Simulation summary

According to HISS, BaSrZn (F-43m) has a computed band gap of 0.00 eV.